When the neutral Cu vacancy (site 2 of 2) in PtCuAl [P3̄m1, trigonal] (36-atom simulation cell) is calculated with r2SCAN, the mean outward NN displacement Δr around the defect is -0.037 Å and the maximum atomic displacement in the host lattice is 0.163 Å. When a neutral Y vacancy (site 1 of 2) in Y2H2ClI3 [P3m1] (32-atom cell) is calculated with r2SCAN+D3(BJ), the mean outward NN displacement Δr around the defect is 0.335 Å and the maximum atomic displacement in the host lattice is 0.336 Å. When a neutral Ti antisite on the Mo site (site 2 of 2) in Ti₂SiMoC₄ [P3m1, trigonal] (48-atom simulation cell) is calculated with r2SCAN, the mean outward NN displacement Δr around the defect is 0.023 Å and the maximum atomic displacement in the host lattice is 0.043 Å. We ran r2SCAN on the neutral Co vacancy (next to 5 Fe and 3 Ge) in Fe₂Co₃Ge [P3̄m1, trigonal] (36-atom simulation cell) and found that its mean outward NN displacement Δr around the defect is -0.080 Å and its maximum atomic displacement in the host lattice is 0.087 Å. We ran r2SCAN on the neutral Ru vacancy (site 1 of 4) in Nb₃Ru₇Ir₂ [P4̄m2, tetragonal] (48-atom simulation cell) and found that its mean outward NN displacement Δr around the defect is -0.014 Å and its maximum atomic displacement in the host lattice is 0.043 Å. When a neutral Pd antisite on the Ni site in MgScPdNi [F4̄3m, cubic] (32-atom simulation cell) is calculated with r2SCAN, the mean outward NN displacement Δr around the defect is 0.036 Å and the maximum atomic displacement in the host lattice is 0.044 Å. When a neutral Ti antisite on the Nb site in HfNb₂Ti₃C₆ [C2/m, monoclinic] (36-atom simulation cell) is calculated with r2SCAN, the mean outward NN displacement Δr around the defect is -0.018 Å and the maximum atomic displacement in the host lattice is 0.020 Å. When the neutral Ru vacancy in Ba₂TiRuO₆ [P4/mmm, tetragonal] (40-atom simulation cell) is calculated with r2SCAN, the mean outward NN displacement Δr around the defect is 0.190 Å and the maximum atomic displacement in the host lattice is 0.208 Å.